Calculated properties

At the harmonic transition-state theory on optB88-vdW//rev-vdW-DF2 level, MoOI* dissociation to MoI* + O* at the (111) surface of molybdenum (remark: the same calculation in rev-vdW-DF2 missed its lab check on barriers) shows a log10 k$_{f}$(200 °C) in s⁻¹ of 4.1, a log10 k$_{f}$(300 °C) in s⁻¹ of 5.6, a log10 k$_{f}$(400 °C) in s⁻¹ of 6.7 and a base-10 logarithm of the per-site reverse rate constant in s⁻¹ at 300 °C and unit coverages of 7.9.
According to HSE06-D3(BJ)//r2SCAN+rVV10 with a CCSD(T) cluster correction, the reaction GeH2(g) → GeH2* (addition to dangling bonds; the Ge atom bridges the two sites) at two bonded surface atoms (bare Ge and bare Ge) on hydrogen-passivated germanium (110) surface outside the reaction site (A = 1.36 nm² per surface cell) (remark: not checked against measurements) has an overall reaction energy, from the separated reactants to the product of -2.16 eV.
According to optB88-vdW//rev-vdW-DF2, the reaction RuH* → Ru* + H* on Ru/Si-terminated CsCl-type RuSi(110) (remark: this method puts whole depositions too far uphill) has a reaction energy at infinite separation of the adsorbed species of 0.24 eV.
At the LAK on r2SCAN geometries level, a Zn atom (with a share of the trapped electrons; neighbours O at 1.94, 2.11 and 2.11 Å; nearest metal In at 2.57 Å; 3.01 Å from the defect) at interstitial H (charge -1; as a hydroxyl; nearest metals Ga at 2.4 Å, Zn at 2.5 Å, Ga at 2.7 Å, In at 2.9 Å and Zn at 3.0 Å) in amorphous InGaZnO$_{4}$ with a low mass density of 5.53 g cm⁻³ (remark: such values missed their lab check; a learned potential made the glass; metals trap two of the electrons, and in HSE06 such forms are almost never as stable as charge +1; includes a lasting rearrangement of the glass; the sign means little, as η is near 1) shows a zinc-67 quadrupolar coupling C_Q of -31.8 MHz and an EFG asymmetry parameter η of 0.90.
According to r2SCAN-D4//ωB97X-D3(BJ), the gas-phase dissociative electron attachment e⁻ + InMe(OiPr) → In(OiPr) + CH3⁻ (remark: not checked against measurements) has a 0 K thermochemical limit for the reaction of 0.78 eV.
According to CCSD(T)//ωB97X-D3(BJ), the gas-phase dissociative ionization e⁻ + GaH3(NCMe) → GaH2(NCMe) + H⁺ + 2 e⁻ (NCMe: acetonitrile) (remark: not checked against measurements) has a 0 K thermochemical limit for the reaction of 17.13 eV.
According to ωB97M-V//ωB97X-D3(BJ), the gas-phase dissociative electron attachment e⁻ + Ta(NtBu)Br2 → Ta(NtBu)Br + Br⁻ (remark: not checked against measurements; a ground state's spin is unsure; spin-contaminated) has a 0 K thermochemical limit for the reaction of 1.31 eV.
At the LAK level, interstitial C in a stack of amorphous Al$_{2}$O$_{3}$ between Mo(110) electrodes with 6.2 more O per nm² (at interface 1, within the outer electrode plane, coverage 8.9×10¹³ cm⁻²) (remark: one site in one model; only its sign was checked against measurements) shows an electron barrier shift (positive for an increase in effective work function) of 0.17 eV.
At the ωB97M-V//ωB97X-D3(BJ) level, the gas-phase dissociation GeMe2I⁻ → GeMeI⁻ + CH3 (remark: not checked against measurements) shows a 0 K dissociation energy of 2.71 eV.
At the PBEsol ΔSCF on r2SCAN+rVV10 geometries level, a V atom (bonded to O and 3 Cl, and to O of the surface) of intact adsorbed VOCl3 on (101) face of alpha-cristobalite SiO$_{2}$ carrying 4.9 hydroxyls per square nanometre as single silanols (adsorbate coverage of 0.61 per nm²) (remark: its lab check passed, but had no case like this; its calibration, in a metal, may not carry over; less sure, as electrons probably drifted into a level that the hole pulls down; less sure for a transition metal in a compound) shows a V 2p3/2 binding energy (referenced to the vacuum level of the adsorbate-free surface, calibrated to one measured line) of 523.04 eV.
At the transition-state theory on r2SCAN+rVV10 level, the reaction Hf-N + H2O → Hf-OH + H-N of one molecule with one Hf-N bond in Hf$_{2}$Si$_{2}$O$_{5}$N$_{2}$ (amorphous) (at one 2.08 Å bond picked for a low transition state and for a low product, with the attacked Hf bonded to 3 N and 2 O, and the leaving N to 1 Si and 2 Hf at angles of 97° and 117° to the bond) (remark: not checked against measurements; a learned potential made the glass; other bonds change too; includes the molecule's move from another atom, where it may react more easily; the attacked bond doesn't fully break; no tunnelling or back reaction) shows a decadic logarithm of the kinetic prefactor in s⁻¹ with the zero-point vibrational term at 25 °C of 14.7, a decadic logarithm of the kinetic prefactor in s⁻¹ with the zero-point vibrational term at 400 °C of 13.8 and a decadic logarithm of the kinetic prefactor in s⁻¹ with the zero-point vibrational term at 900 °C of 13.6.
At the HSE06-D3(BJ)//r2SCAN+rVV10 level, the reaction NH2* + H2S → SH* + NH3 (surface group's replacement) on AlN(10-10) with every surface Al capped by one NH$_{2}$ and every surface N by one H (in-plane supercell area of 0.93 nm²) (remark: not checked against measurements) shows an E$_{ads}$ before reaction (negative = bound) of -0.40 eV, a net energy change from isolated reactants to isolated products of -0.33 eV, an E$_{rxn}$ at the preferred site among those considered (non-interacting reactants to non-interacting products) of -0.50 eV, a reaction energy from isolated reactants to adsorbed products (before desorption) of -0.73 eV and a ΔE for desorption of the volatile product of 0.40 eV.
According to rev-vdW-DF2//r2SCAN+rVV10, the reaction ScBr3* → Sc vacancy + ScBr3(g) at a top Sc atom (originally bonded to 5 F) on ScF3(100) at its fivefold site (1.62 nm² cell) (remark: not checked against measurements; a state may be metastable; the vacancy's form may be peculiar to r2SCAN+rVV10) has an E$_{des}$ of the etch product of 4.50 eV.
At the transition-state theory on optB88-vdW//r2SCAN+rVV10 level, HfCl4 adsorbed on a full inhibitor layer of thiophene (bound by thiophene → C4H4S*; 2.7 per nm²), less one molecule per cell, on bare W(110) (1.48 nm² cell, gas at 10 Pa) (remark: not checked against measurements; with estimated vibrations) shows a log10 of the equilibrium fractional coverage of the molecular (non-dissociated) precursor state at 250 °C, ignoring its reactions of 0.0.
According to HSE06 on r2SCAN geometries, a Zn atom (bonded to 5 O; 3.79 Å from the defect) at an O vacancy holding two H (charge +2; as one H on metal and a hydroxyl; the missing O was bonded to 3 In and 1 Zn; nearest metals Zn at 1.9 Å, In at 2.2 Å, In at 2.2 Å, In at 2.7 Å and Zn at 3.3 Å) in a-InZnO (In:Zn = 1:1) (remark: such values missed their lab check; a learned potential made the glass; the structure isn't a minimum in HSE06) has a zinc-67 quadrupolar coupling C_Q of -17.0 MHz.
According to RPBE, Cl solute at the fcc Rh Σ5 (001) twist grain boundary (one segregated atom for every 0.72 nm² of boundary) (remark: only its sign in r2SCAN was checked against measurements) has an effect of solute on work of separation, per solute atom, Rice-Wang (positive = cohesion-enhancing, negative = embrittling), without solute rearrangement to other surface sites of -3.15 eV.
At the ωB97M-V//PBE0-D3(BJ) level, the gas-phase reaction CrO2(OiPr)2 → CrO2H(OiPr) + Me2CO (remark: not checked against measurements) shows a reaction enthalpy at 298 K of 117.1 kJ/mol, a ΔG (298 K, 1 bar) of 58 kJ/mol, a ΔG (500 K, 1 bar) of 18 kJ/mol and a ΔG (700 K, 1 bar) of -22 kJ/mol.
At the r2SCAN+rVV10//PBE0-D3(BJ) level, the gas-phase reaction Al(CH3CH(CH2)CH3)2Cl → Al(CH3CH(CH2)CH3)2 + Cl (remark: not checked against measurements) shows a reaction enthalpy at 298 K of 508.3 kJ/mol.
According to LAK on r2SCAN geometries, an In atom (with a share of the trapped electrons; neighbours O at 2.07, 2.15, 2.41 and 2.58 Å; nearest metal Ga at 2.64 Å; 1.35 Å from the defect) at an O vacancy (charge 0; the missing O was bonded to 3 In and 1 Ga; nearest metals In at 1.3 Å, Ga at 2.0 Å, In at 2.4 Å, In at 2.5 Å and Zn at 3.1 Å) in amorphous In-Ga-Zn-O (In:Ga:Zn = 1:2:1) (remark: such values missed their lab check, which had only other elements; a learned potential made the glass) has a ¹¹⁵In nuclear quadrupole coupling constant (C_Q) of -369 MHz and an EFG asymmetry parameter η of 0.73.
According to r2SCAN-D4//rev-vdW-DF2, the sublimation 1/2 Al2(NEt2)2H4(s) → AlC4H12N(g) (crystal of discrete molecules packed in P21/c, 2 f.u. in the primitive cell) (remark: the same calculation in rev-vdW-DF2 missed its lab check on differences between like compounds) has an electronic sublimation energy (no vibrational corrections) of 165.3 kJ/mol and an enthalpy of sublimation at 298 K of 159.1 kJ/mol.
According to DFT (r2SCAN), a Ga atom (bonded to 4 O; 2.80 Å from the defect) at an O vacancy holding two H (charge +2; as one H on metal and a hydroxyl; the missing O was bonded to 2 In and 2 Zn; nearest metals Zn at 1.9 Å, In at 2.2 Å, In at 2.2 Å, Zn at 2.6 Å and Zn at 3.5 Å) in amorphous In-Ga-Zn oxide (In:Ga:Zn = 2:1:1) (remark: such values missed their lab check; a learned potential made the glass) has a nuclear quadrupole coupling constant C_Q of ⁷¹Ga of -20.5 MHz and an EFG asymmetry parameter η of 0.39.
At the r2SCAN+rVV10 level, one NO molecule on a substrate-free single-layer h-BN nanosheet with a triangular N-centered tetravacancy lined by 6 O atoms in place of the original rim atoms (at the top of the permeation barrier) shows a N-O bond length in the molecule of 1.153 Å, a pore widening, taken as the average in-plane shift of the nearest atoms away from the guest of 0.03 Å, a maximum displacement of the membrane atoms of 0.25 Å, an energy penalty for distortion of the host sheet of 0.06 eV and a M$_{tot}$ (spin) of 1 μB.
According to harmonic transition-state theory on optB88-vdW//rev-vdW-DF2, H atom transfer from adsorbed Ta(CH$_{3}$) to the Si-terminated TaSi$_{2}$(10-12) surface, leaving Ta(CH$_{2}$)* (remark: the same calculation in rev-vdW-DF2 missed its lab check on barriers; the barrier may be too low, as DFT didn't follow the whole path) has a log10 k$_{f}$(200 °C) in s⁻¹ of 1.4, a log10 k$_{f}$(300 °C) in s⁻¹ of 3.2, a log10 k$_{f}$(400 °C) in s⁻¹ of 4.4 and a base-10 logarithm of the per-site reverse rate constant in s⁻¹ at 300 °C and unit coverages of 6.7.
According to PBEsol on HSE06 geometries, the point defect $\mathrm{H_{i}}$ in cubic gallium(III) arsenide (charge 0, spin 1/2, about C3v symmetry, nucleus: Ga with 4 As at 2.44 to 2.46 Å, 5.86 Å from the atom with the most spin, mean of 3 alike) (remark: this charge is never the stable one; the isotropic part lacks core polarization) has an isotropic hyperfine parameter a(⁶⁹Ga) of 120 MHz and a Ga-69 dipolar hyperfine constant A$_{dip}$ (A∥ = A$_{iso}$ + 2A_dip) of 2.28 MHz.
At the DFT (PBEsol) level, columnar-ordered B-substituted wurtzite AlN (B on 8.33% of cation sites, filled columns parallel to the c axis) (unstressed, Al$_{44}$B$_{4}$N$_{48}$ simulation cell, collective (uniform) polarization switching through a layered hexagonal intermediate structure) (remark: not checked against measurements) shows an energy barrier to polarisation reversal, ΔE$_{b}$ of 285.5 meV per formula unit and a total energy change on polarization reversal with the dopant configuration frozen of 0.0 meV per formula unit.
At the transition-state theory on RPBE//r2SCAN+rVV10 level, the reaction O-H* + (O)2Hf(C5H5)(NMe2)* → (O)3Hf(C5H5)* + HNMe2 (later ligand exchange; following O-H* + HfCp(NMe2)3 → O-Hf(C5H5)(NMe2)2* + HNMe2 and then O-H* + O-Hf(C5H5)(NMe2)2* → (O)2Hf(C5H5)(NMe2)* + HNMe2; the grafted Hf is bonded to three O of the surface) on hydroxylated monoclinic HfO2(-111), with 2.3 terminal OH and 2.3 bridging OH per nm² (1.31 nm² cell) (remark: r2SCAN+rVV10 missed its lab check on barriers; the products lie above the transition state) shows a log10 k (k in s⁻¹) at 100 °C of -4.6, a log10 k (k in s⁻¹) at 200 °C of -0.9, a log10 k (k in s⁻¹) at 300 °C of 1.6 and a log10 k (k in s⁻¹) at 400 °C of 3.3.
According to DFT-LDA, polar orthorhombic (Pca21) ZrO$_{2}$ with Sr on 3.12% of the cation sites and compensating vacancies on 1.56% of the O sites (ε$_{biax}$ = -2%, (001) film, one Zr$_{31}$SrO$_{63}$ SQS, monodomain, axes: 1 long, 3 along P (P = 0 in fluorite)) (remark: not checked against measurements; functionals disagree widely) has a piezoelectric modulus e$_{33}$ of -1.30 C/m2.
At the HSE06 on r2SCAN geometries level, an In atom (bonded to 6 O; 3.59 Å from the defect) at an O vacancy (charge +2; the missing O was bonded to 2 In and 2 Ga; nearest metals Ga at 2.2 Å, In at 2.6 Å, In at 2.7 Å, Ga at 2.7 Å and Ga at 3.4 Å) in amorphous In-Ga oxide (In:Ga = 2:1) (remark: such values missed their lab check, which had only other elements; a learned potential made the glass) shows a ¹¹⁵In nuclear quadrupole coupling constant (C_Q) of -168 MHz.
According to DFT (r2SCAN), Sn on Zr's site in ZrN (Fm-3m) has a Bader charge on Sn of 1.85 e, a Sn site moment, m(Sn) of 0.0 μB, a trace of the relaxation volume tensor of 2.7 Å^3 and a shortest tin-nitrogen distance of 2.26 Å.
According to HISS + transition-state theory with r2SCAN prefactors, V_O defect in amorphous Ga$_{2}$O$_{3}$ (averaged across samples) (remark: a learned potential made the glass; not checked against measurements) has a log10 D (cm²/s) at 100 °C, E$_{F}$ at the CBM, with trapping in charge state 0 of -43.7, a log10 D (cm²/s) at 200 °C, E$_{F}$ at the CBM, with trapping in charge state 0 of -34.6, a log10 D (cm²/s) at 300 °C, E$_{F}$ at the CBM, with trapping in charge state 0 of -28.7 and a log10 D (cm²/s) at 400 °C, E$_{F}$ at the CBM, with trapping in charge state 0 of -24.5.
According to PBE0-D3(BJ)//ωB97X-D3(BJ), gaseous RhMe(CO)4 (name: tetracarbonyl(methyl)rhodium) (remark: not checked against measurements) has a first vertical ionization energy of 8.77 eV and a first adiabatic ionization energy of 7.84 eV.
According to r2SCAN-D4//ωB97X-D3(BJ), the gas-phase dissociative electron attachment e⁻ + MnH(CO)2 → Mn(CO)2 + H⁻ (remark: not checked against measurements; a ground state's spin is unsure) has a 0 K thermochemical limit for the reaction of 1.27 eV.